Crystal  Case  Method  Remark  Electric quadrupole coupling constant C_Q of the O-17 nucleus [MHz]  ηQ
amorphous InGaZnO4  O atom (bonded to 3 In and 1 Zn; 3.52 Å from the defect) at interstitial H (charge -1; as H on metal; nearest metals In at 1.8 Å, In at 2.0 Å, Ga at 3.0 Å, Ga at 3.0 Å and In at 3.1 Å)  r²SCAN  such values missed their lab check; a learned potential made the glass; usually not the lowest form at this charge; includes a lasting rearrangement of the glass  1.58  0.57